- non-crystalline In-Ga oxide of metal composition In:Ga = 1:5, O atom (bonded to 3 Ga; to 1 In and 2 Ga without the defect; 2.70 Å from the defect) at interstitial H (charge -1; as a hydroxyl; nearest metals Ga at 2.4 Å, Ga at 2.7 Å, In at 2.7 Å, Ga at 2.9 Å and Ga at 3.6 Å): DFT-r2SCAN (remark: such values missed their lab check; a learned potential made the glass; metals trap two of the electrons, and in HSE06 such forms are almost never as stable as charge +1; includes a lasting rearrangement of the glass) ¹⁷O quadrupolar coupling constant C_Q 5.04 MHz, quadrupole asymmetry parameter η 0.09
- gas-phase dissociation BMe2(O2CH)⁻ → BMe2⁻ + O2CH: ωB97M-V//ωB97X-D3(BJ) (remark: not checked against measurements; the ion is at best metastable) dissociation energy (T = 0 K) 5.53 eV
- one H2S molecule on free-standing monolayer h-BN with a four-atom hole (one N and its three neighbours) whose 6 rim atoms are replaced by O: RPBE-D3(0) on r2SCAN+rVV10 geometries (remark: r2SCAN+rVV10 missed its lab check on the few such cases measured; partly strain, at r2SCAN+rVV10's lattice constant) energy at the top of the permeation barrier, measured from the gas-phase level 2.36 eV, Ea for membrane permeation (from the physisorbed state) 2.66 eV
- amorphous InGaZnO4 cooled from the melt at 270 K/ps, O atom (bonded to 2 In and 1 Ga; to 3 In and 1 Ga without the defect; 3.84 Å from the defect) at an O vacancy (charge +2; the missing O was bonded to 1 In and 3 Zn; nearest metals Zn at 1.9 Å, Zn at 2.1 Å, In at 2.6 Å, Zn at 2.9 Å and Ga at 3.3 Å): DFT-r2SCAN (remark: not checked against measurements; a learned potential made the glass; includes a lasting rearrangement of the glass; without the cell's charged background, about 0.2 eV higher per unit of positive charge; with the core hole its sign may differ) O 1s binding energy shift without final-state effects, relative to the O average in the defect-free film 0.04 eV, initial-state chemical shift of the O 1s XPS binding energy from the same atom's defect-free value -0.34 eV
- In-Ga-Zn oxide (amorphous, 3:2:1 metal atomic ratio), O atom (bonded to 3 In and 1 Ga; 2.66 Å from the defect) at an O vacancy (charge 0; the missing O was bonded to 2 In and 2 Ga; nearest metals In at 2.1 Å, In at 2.1 Å, Ga at 2.1 Å, Ga at 2.4 Å and In at 3.5 Å): LAK on r2SCAN geometries (remark: such values missed their lab check; a learned potential made the glass; the sign means little, as η is near 1) ¹⁷O quadrupolar coupling constant C_Q 2.20 MHz
- TiI3(ads) → TiI2(ads) + I(ads) on TiSi(210) (Si termination, b < c < a setting): rev-vdW-DF2 stretched Ti-I bond length in the TS geometry (bond breaking) 4.61 Å, magnitude of the imaginary vibrational wavenumber at the saddle point, slab kept rigid 11 cm^-1, q_ads(TS), net Bader charge -0.35 e, change in forward activation energy on including zero-point energy -0.01 eV
- MoP2 (Cmc2_1, no. 36), relaxed using the r2SCAN functional, a the shortest axis and b the longest: LAK + Boltzmann transport with a constant mean free path (remark: not checked against measurements) three-axis average of the transverse orbital MR at a field-mean free path product of 100 T nm 0.47 %, three-axis average of the transverse orbital MR at a field-mean free path product of 1000 T nm 27 %, longitudinal orbital MR ratio [ρ(B) − ρ(0)]/ρ(0) at Bℓ = 100 T nm, three-axis mean 0.069 %, longitudinal orbital MR ratio [ρ(B) − ρ(0)]/ρ(0) at Bℓ = 1000 T nm, three-axis mean 3.7 %
- gas-phase dissociative electron attachment e⁻ + TaMeCl2 → TaMeCl + Cl⁻: B2GP-PLYP-D3(BJ)//ωB97X-D3(BJ) (remark: not checked against measurements; a ground state's spin is unsure) thermodynamic threshold energy at 0 K 1.66 eV
- rutile SnO2, Ag atom occupying a Sn lattice site (Ag_Sn): DFT-r2SCAN Bader charge of the Ag atom in charge state +1 1.63 e, Bader charge of the Ag atom in charge state 0 1.50 e, Bader charge of the Ag atom in charge state -1 1.36 e
- gas-phase reaction GaMe2(NHEt) → GaHMe2 + HN=CHMe: transition-state theory on ωB97M(2)//PBE0-D3(BJ) (remark: not checked against measurements) log10 of the first-order rate coefficient at the high-pressure limit, in s⁻¹, at 200 °C -4.4, log10 of the first-order rate coefficient at the high-pressure limit, in s⁻¹, at 300 °C -1.3, log10 of the first-order rate coefficient at the high-pressure limit, in s⁻¹, at 400 °C 0.8
- diamond cubic Si, C–F complex (C_i–F_i), charge 0, spin 1/2, about Cs symmetry, nucleus: Si with 4 Si at 2.30 to 2.37 Å, 3.4 Å from the atom with the most spin, mean of 2 alike: DFT-HSE06 (remark: sensitive to the k-mesh; the isotropic part lacks core polarization) Si-29 contact hyperfine constant -38.7 MHz, anisotropic ²⁹Si hyperfine constant b (A∥ = a + 2b) -6.49 MHz
- surface reaction MoO2Br2_ads → MoO2Br_ads + Br_ads on Mo(110) with 3.6 × 10¹⁴ cm⁻² of preadsorbed C2H5, 1.12 nm² of surface per periodic cell: harmonic transition-state theory on RPBE//rev-vdW-DF2 (remark: the layer rearranges into a higher form than its reference, and a lower one may exist; the barrier may be too high, as the path starts above the reactants' lowest state; the saddle has no imaginary mode on a rigid slab; may be too fast, as any rise to the separated fragments isn't counted) base-10 logarithm of the forward reaction rate constant in s⁻¹ at 200 °C 3.6, base-10 logarithm of the forward reaction rate constant in s⁻¹ at 300 °C 5.2, base-10 logarithm of the forward reaction rate constant in s⁻¹ at 400 °C 6.2
- clean tantalum (110) surface, HfCl4 adsorbed, cell footprint 1.23 nm²: RPBE//r2SCAN+rVV10 (remark: not checked against measurements) molecular E_ads, negative for exothermic adsorption -1.06 eV
- gaseous ReOF3, name: trifluorooxorhenium: r2SCAN-D4//ωB97X-D3(BJ) (remark: not checked against measurements) vertical ionization potential 10.01 eV, adiabatic ionisation potential (AIP) 9.45 eV, vertical first electron affinity 1.79 eV, AEA 2.76 eV, vertical detachment energy (VDE) of the anion 3.17 eV
- gas-phase reaction GaMe2(OtBu) → GaMe(OtBu) + Me: a collision-limit estimate on ωB97M-V//PBE0-D3(BJ) (remark: not checked against measurements) maximum possible log10 k∞ at 200 °C, k∞ in s⁻¹ -15.9, maximum possible log10 k∞ at 300 °C, k∞ in s⁻¹ -9.9, maximum possible log10 k∞ at 400 °C, k∞ in s⁻¹ -5.7
- monoclinic HfO2 (P21/c), interstitial O, charge +2, atom: Hf with 8 O at 2.04 to 2.27 Å, 2.3 Å from the defect: DFT-r2SCAN ground-state Bader charge of Hf 2.62 e, change in Hf Bader charge relative to the perfect crystal -0.03 e